DFT results

r²SCAN+rVV10 run on bare Ru(0001), reaction HfCl4 → HfCl3* + Cl* at a full inhibitor layer of butyltrihydroxysilane (bound by Si(nBu)(OH)3 → SiC4H11O3* + ½ H2; 5.1 per nm²), less one molecule per cell,, 1.57 nm² cell (remark: the reference layer relaxed to a lower form) finished: reacting Hf-Cl distance at the transition state = 3.67 Å, reacting Hf-Ru distance at the transition state = 4.56 Å, reacting Cl-Ru distance at the transition state = 4.15 Å